First-principles data

formula; space group; system; functional; remark; result
2H-WS2; P63/mmc; Mo on W's site next to interstitial H; HSE; shallow levels aren't counted; "q_max (most positive stable charge) 1 e; lowest stable charge state q_min -1 e"
monoclinic ZrO2; P21/c; Cl on O's site next to Sc on Zr's site; HSE; "the host may rearrange around Cl_O–Sc_Zr(+4); shallow levels aren't counted"; q_max (most positive stable charge) 4 e
theta-Al2O3; -; nearest-neighbor F_O–H_i pair; HSE; shallow levels aren't counted; "q_max (most positive stable charge) 2 e; lowest stable charge state q_min -2 e"
monoclinic HfO2; P21/c; Mg on Hf's site next to Si on Hf's site; HSE; "the host may rearrange around Mg_Hf–Si_Hf(+1); a lower state of Mg_Hf–Si_Hf(+1) may be missing; shallow levels aren't counted"; q_max (most positive stable charge) 1 e
C-type Y2O3; -; nearest-neighbor F_O–H_i pair; HSE; shallow levels aren't counted; "q_max (most positive stable charge) 2 e; lowest stable charge state q_min -2 e"
wurtzite GaN; P63mc; Be on Ga's site next to Be on Ga's site; HSE; "the host may rearrange around Be_Ga–Be_Ga(+1); shallow levels aren't counted"; q_max (most positive stable charge) 1 e
periclase (MgO); -; nearest-neighbor Ga_Mg–Ti_Mg pair; HSE; shallow levels aren't counted; "q_max (most positive stable charge) 3 e; lowest stable charge state q_min -1 e"
Si2N2O; Cmc21, #36; nearest-neighbor O_N–H_i pair; HSE; "O_N–H_i(+2) is lower with its parts further apart; shallow levels aren't counted"; q_max (most positive stable charge) 2 e